- CH3-functionalized Si(111) surface with one group bonded to each top-layer Si, band of the rock of CH3 bonded to Si (18 modes per cell), slab model with a cell area of 1.2 nm²: rev-vdW-DF2 (remark: not checked against measurements) infrared intensity I_⊥ (per cell, field perpendicular to the surface plane) 0.0 km/mol
- amorphous ternary oxide containing indium and zinc in a mole ratio of 2 to 1, In atom (bonded to 6 O at 2.12 to 2.42 Å), quenched structure 8, no defects: HSE06 on r2SCAN geometries (remark: such values missed their lab check, which had only other elements; a learned potential made the glass) ¹¹⁵In quadrupolar coupling constant C_Q 117 MHz
- adsorbate-free Ir(111) surface, ordered monolayer of the phosphonic acid C11H25O3P (R-PO(OH)2 → RPO3H* + ½ H2, R = undecyl), areal density 3.93 nm⁻², 1-molecule supercell: r2SCAN+rVV10 on rev-vdW-DF2 geometries (remark: not checked against measurements; a thicker slab probably binds a little more strongly) per-molecule reaction energy ΔE_r (from the uncoated surface and gaseous reactant, ΔE_r < 0 favorable) -2.35 eV
- a-InGaZnO4, O atom (bonded to 2 In, 1 Ga and 1 Zn; 2.91 Å from the defect) at an O vacancy holding one H (charge -1; as H on metal; the missing O was bonded to 1 In, 1 Ga and 1 Zn; nearest metals Zn at 1.7 Å, In at 1.9 Å, Ga at 2.3 Å, Ga at 2.6 Å and Ga at 3.1 Å): r2SCAN (remark: not checked against measurements; a learned potential made the glass; it may ionize in a larger cell; metals trap two of the electrons, and in HSE06 such forms are almost never as stable as charge +1; without the cell's charged background, about 0.2 eV higher per unit of positive charge; with the core hole its sign may differ) O 1s BE shift (initial state only) vs. mean O BE of the defect-free film 0.49 eV, defect-induced initial-state shift in the O 1s binding energy of the same atom 0.14 eV
- hafnium orthosilicate (HfSiO4) (I41/amd), Ni at an interstitial site (Ni_i): DD-RSH-CAM (remark: a lower state may be missing; less sure for a partly filled d or f shell; this method missed its lab check) (3+/2+) charge transition level above the VBM 0.41 eV, (3+/2+) charge transition level below the CBM 8.49 eV, (2+/+) charge transition level above the VBM 5.62 eV, (2+/+) charge transition level below the CBM 3.28 eV, (+/−) charge transition level above the VBM 7.32 eV, (+/−) charge transition level below the CBM 1.58 eV
- an intermediate of the gas-phase protolysis Ru(Me-amd)2(CO)2 + HI → Ru(Me-amd)I(CO)2 + HMe-amd, singlet, whose only reacting bonds are the old Ru-N and the new H-N; HMe-amd: N,N'-dimethylacetamidine, Me-amd: N,N'-dimethylacetamidinate: ωB97X-D3(BJ) d(H–N) for the bond formed by the reaction 1.06 Å, Mayer bond order (MBO) of the H–N bond created during the reaction 0.77
- Ni2Al3 (P-3m1), vacancy-mediated migration of Sb, Sb substituting for Ni together with an Ni vacancy as the initial state, whose lowest-energy solute-vacancy complex places Sb on an Al site: PBEsol on r2SCAN geometries (remark: not checked against measurements; an upper bound; activation energies built on it missed their lab check) migration energy in the (001) plane 2.67 eV, upper bound on the barrier to 3D long-range migration, E_m 2.85 eV, energy of the highest solute–vacancy exchange transition state above the lowest-energy solute–vacancy pair 2.20 eV
- freestanding Hf0.5Zr0.5O2 membrane with (-111) faces and 6 cation layers, derived from the monoclinic P21/c polymorph, Hf and Zr in alternate planes, with 2 H2O taken up on each face, doped with 2 N for O and 1 O vacancy per 44 Å² cell, dopants in the middle layers: r2SCAN+rVV10 (remark: not checked against measurements; sensitive to the arrangement of H) mean bond-vector displacement upon doping in cation plane 1, counted from the undoped film's higher-vacuum-level face 0.06 Å, mean bond-vector displacement upon doping in cation plane 2, counted from the undoped film's higher-vacuum-level face 0.14 Å, mean bond-vector displacement upon doping in cation plane 3, counted from the undoped film's higher-vacuum-level face 0.43 Å, mean bond-vector displacement upon doping in cation plane 4, counted from the undoped film's higher-vacuum-level face 0.03 Å, mean bond-vector displacement upon doping in cation plane 5, counted from the undoped film's higher-vacuum-level face 0.01 Å, mean bond-vector displacement upon doping in cation plane 6, counted from the undoped film's higher-vacuum-level face 0.01 Å
- gas-phase dissociative ionization e⁻ + LaCl3(PMe3) → LaCl3⁺ + PMe3 + 2 e⁻: r2SCAN-D4//ωB97X-D3(BJ) (remark: not checked against measurements) thermodynamic energy threshold E_thr at 0 K 11.13 eV
- wz-Zn0.67Mg0.33O with Ga and compensating vacancies on 4.17% and 2.08% of the cation lattice sites, respectively, σ = 0, Zn29Mg16Ga2O48 SQS (one configuration), homogeneous P reversal, wurtzite → h-BN-like → inverted wurtzite: r2SCAN+rVV10 transition-state cell volume normalized per cation site 22.49 Å3, c/a ratio in the transition-state geometry 1.348, computed E_gap (at the transition state) 2.0 eV
- 4H-silicon carbide, Ga-Mg pair (Ga_Si–Mg_Si), 4H polytype, charge 0, spin 3/2, on the hexagonal site of Si and the quasi-cubic site of Si, about Cs symmetry, nucleus: Si with 4 C at 1.86 to 1.88 Å, 3.89 Å from the atom with the most spin, mean of 2 alike: PBEsol on HSE06 geometries Voronoi spin population of the atom 0.012 electrons
- amorphous Ga-Zn oxide (Ga:Zn = 1:2), Zn atom (bonded to 4 O; 3.48 Å from the defect) at an O vacancy with one H 2.6 Å away (charge -1; as H on metal; the missing O was bonded to 4 Zn; the metals nearest to the vacant site are Zn at 1.5 Å, Zn at 1.6 Å, Zn at 1.8 Å, Zn at 2.1 Å and Zn at 3.5 Å): LAK on r2SCAN geometries (remark: such values missed their lab check; a learned potential made the glass; metals trap two of the electrons, and in HSE06 such forms are almost never as stable as charge +1) C_Q(⁶⁷Zn) 28.6 MHz
- monoclinic hafnia, Ba substituting for Hf (Ba_Hf), charge -1, spin 1/2, about C1 symmetry, nucleus: Ba with 8 O at 2.38 to 3.27 Å, part of the defect, 4.43 Å from the atom with the most spin: HSE06 (remark: this charge is never the stable one) quadrupole coupling constant eQV_zz/h of ¹³⁷Ba -118 MHz, η_EFG 0.74, Voronoi spin population of the atom 0.023 electrons, s-orbital spin population in the atom's PAW sphere 0.002 electrons, PAW-sphere p spin population of the atom 0.016 electrons, d contribution to the site's PAW-sphere spin magnetisation 0.008 electrons
- α-cristobalite SiO2(101) with a single-silanol density of 4.9 nm⁻², band of the O-H stretch of OH bonded to Ru and Si (one mode per cell) at the reacting site after the step O-Ru(C5H5)* + H2O → O-Ru(OH)* + CpH (earlier: RuCp2 binds at O-H and loses Cp as CpH), slab model with a cell area of 1.6 nm²: rev-vdW-DF2 (remark: such values missed their lab check in r2SCAN+rVV10; the product may have lower forms) ω_harm 3541 1/cm
- zinc-blende boron phosphide, N at an interstitial site (N_i), 1×10²⁰ cm⁻³ of defects in the -1 charge state, neglecting phonon-carrier scattering: PBEsol (partly with r2SCAN force constants) + T-matrix and Boltzmann transport (remark: the same calculation in r2SCAN missed its lab check on dopants that give free carriers; may not be converged in the phonon mesh; from a small supercell, whose images affect the defect strongly; rough, as an atom is too loosely held to be harmonic) phonon thermal conductivity at 300 K including only the defect's force-constant perturbation and not its mass 243 W/mK
- gallium(III) arsenide (GaAs) (F-43m), under (111)[1-10] shear, all other stress components relaxed: r2SCAN volume strain ε_V under 21% applied shear strain -0.7 %, volume strain ε_V under 24.5% applied shear strain -1.1 %, volume strain ε_V under 28% applied shear strain -1.6 %, volume strain ε_V under 31.5% applied shear strain -2.3 %, volume strain ε_V under 35% applied shear strain -3.1 %, volume strain ε_V under 38.5% applied shear strain -4.0 %
- Ge(100)-(2×1), with one H on each dimer atom, reaction Ge-H* + AlCl3 → Ge-AlCl2* + HCl (ligand exchange on a hydrogen-ended surface), 1.28 nm² cell: r2SCAN+rVV10 (remark: other bonds change too) d(H–Cl) at the TS (bond formed) 1.64 Å, d(Al–Ge) at the TS (bond formed) 2.49 Å, d(Ge–H) at the TS (bond cleaved) 2.17 Å, d(Al–Cl) at the TS (bond cleaved) 2.28 Å, ν_i(TS), lower bound 702 1/cm
- copper diffusion along the Σ5 (210)[001] symmetric tilt grain boundary in fcc rhodium: RPBE (remark: the same calculation in r2SCAN missed its lab check) segregation energy relative to the most stable site in bulk Rh (negative = favourable) -0.19 eV
- bilayer of GaSe-type Ga2SSe (S-Ga-Ga-Se from the bottom) on ZrS2 in AbC BaaB stacking, stacking written from the bottom layer up, anion sites capitalized, lattice mismatch fully accommodated by strain: rev-vdW-DF2 (remark: not checked against measurements) out-of-plane potential difference (top minus bottom, in vacuum) 231.3 mV, interlayer shear mode (SM) frequency for rigid layers 14.1 1/cm, rigid-layer compressional mode frequency 32.5 1/cm
- V_O–N pair near the amorphous HfO2/1L WS2 heterointerface, z = 1.1 Å into amorphous HfO2, with z = 0 at interface 1: HSE06+D3(BJ) (remark: one site in one model; the defect moves or rebonds away from this site; this method missed its lab check) E_t − E_V (+3/+1, ML WS2) 0.30 eV
- cluster of 6 Co atoms on the bare IrO2(110) surface, lowest total energy among the structures sampled, no cluster-surface reaction: r2SCAN+rVV10 (remark: this method missed its lab check; may include a change of the surface itself; the thin slab distorts) per-atom dissociation energy of the supported cluster into isolated adatoms 0.41 eV, E_(N−1) + E_1 − E_N (adsorbed clusters and isolated adatom) 0.27 eV, E_bind per atom, free-atom reference (positive = stable) 4.44 eV, dissociation energy into adsorbed 4-atom and 2-atom clusters -0.01 eV
- the gas-phase abstraction Ga(CH3)3 + F → Ga(CH2)(CH3)2 + HF: PBE0-D3(BJ)//ωB97X-D3(BJ) (remark: the same calculation in ωB97M-V missed its lab check on activation energies; the saddle lies below the separated products) enthalpy of activation at 298 K (doublet pathway, from separated reactants) -160.0 kJ/mol
- α-Ga2O3:Cl (R-3c) with Cl_O on 2.08% of O sites, 1.3×10²¹ cm⁻³, periodic dopants in the neutral charge state, lattice vectors of the r2SCAN-relaxed undoped host, spin-orbit effects omitted: r2SCAN (remark: the same calculation in HSE06 missed its lab check) computed bandgap shift upon doping, measured between the host-like band edges 0.029 eV
- aqueous cleavage of the Si-O bond of SiF-O at a corner of the cage Si4O6, whose other corners bear H (a cluster model of SiO2) by water (helped by H3PO4), 3 extra explicit H2O, [etchant] = 1 M, associative pathway: ωB97M-V/SMD//B3LYP-D4 (remark: this method missed its lab check) electronic complexation energy (reactant complex minus separated reactants) -32.8 kJ/mol, electronic energy of transition state 1 (silicon–oxygen bond formation) referenced to the infinitely separated reactants -24.7 kJ/mol, electronic energy of INT1 (adduct) relative to the isolated reactants -41.2 kJ/mol, TS2 electronic energy (2 × H transfer, vs. free reactants) -19.0 kJ/mol, ΔE_elec of INT2 (adduct) vs. separated reactants -39.9 kJ/mol, ΔE_el(TS3, Si–O cleavage + H transfer) vs. separated reactants -26.8 kJ/mol
- α-AlF3(11-20), reaction AlBr3* → Al vacancy + AlBr3(g) at a top Al atom (originally bonded to 5 F), 1.39 nm² cell: rev-vdW-DF2//r2SCAN+rVV10 (remark: not checked against measurements; a state may be metastable) desorption energy of the etching product 2.52 eV
- polar orthorhombic (Pca21) Hf0.25Zr0.75O2 with Ti on 6.25% of the cation sites, zero pressure, single Zr23Hf7Ti2O64 SQS realization, uniform (no nucleation or domain walls) switching via Pbcm with through-plane O displacement past the cations: PBEsol (remark: not checked against measurements) polarization reversal barrier 129.4 meV per formula unit, energy offset of the reversed-polarization state from the starting state, without dopant migration 0.3 meV per formula unit, half the switched polarization along c 67.9 μC/cm²
- I adsorbed on clean InP(110), coverage 4.1 nm⁻², reaction 1/2 I2(g) → I(surface), in-plane supercell area: 1.47 nm2: r2SCAN+rVV10 (remark: this method missed its lab check on metals; a rebuilt layer, which a real surface needn't reach) average ΔE of reaction over the coverage range from zero to the present coverage -1.50 eV, average reaction energy from 2.7 per nm² to this coverage -1.59 eV
- anatase TiO2 (I41/amd), Al on Ti's site next to Y on Ti's site, charge -2: r2SCAN Bader atomic charge at a single O site (distance to defect centre: 3.1 Å) -1.20 e, Bader atomic charge at a single O site (distance to defect centre: 3.3 Å) -1.27 e, Bader atomic charge at a single O site (distance to defect centre: 3.6 Å) -1.20 e, average Bader charge of 2 Ti atoms 4.1 Å from the defect center 2.32 e, Bader atomic charge at a single Ti site (distance to defect centre: 4.8 Å) 2.31 e
- otherwise uncovered (110) surface of AlSb, reaction C2H5* + H* → C2H6(g) (recombinative desorption) at two top atoms that face each other across a trough (Al-C2H5 and Sb-H), 1.61 nm² simulation cell: transition-state theory on rev-vdW-DF2//r2SCAN+rVV10 (remark: r2SCAN+rVV10 missed its lab check on barriers) common logarithm of the reaction rate constant over the barrier (s⁻¹) at T = 400 °C 6.2, common logarithm of the reaction rate constant over the barrier (s⁻¹) at T = 550 °C 7.4, common logarithm of the reaction rate constant over the barrier (s⁻¹) at T = 700 °C 8.2
- isolated Ta adatom on strained W(110) (in-plane ε_xx = ε_yy = −3%): RPBE (remark: not checked against measurements) ΔE_hop, easy direction 0.688 eV
- amorphous ternary oxide containing indium and gallium in a mole ratio of 1 to 1, O atom (bonded to 3 In and 1 Ga; to 2 In and 1 Ga without the defect; 3.65 Å from the defect) at an O vacancy (charge +2; the missing O was bonded to 3 In and 1 Ga; nearest metals In at 2.4 Å, In at 2.4 Å, Ga at 2.5 Å, In at 2.6 Å and Ga at 3.1 Å): r2SCAN (remark: not checked against measurements; a learned potential made the glass; includes a lasting rearrangement of the glass; without the cell's charged background, about 0.2 eV higher per unit of positive charge; with the core hole its sign may differ) O 1s BE shift (initial state only) vs. mean O BE of the defect-free film 0.28 eV, defect-induced initial-state shift in the O 1s binding energy of the same atom 0.61 eV
- a-Ga2O3, O atom (bonded to 3 Ga at 1.79 to 1.99 Å) (the lower in coupling of 2 such), quenched structure 6, no defects: r2SCAN (remark: such values missed their lab check; a learned potential made the glass) ¹⁷O quadrupole coupling constant (C_Q) 4.87 MHz, quadrupolar asymmetry 0.45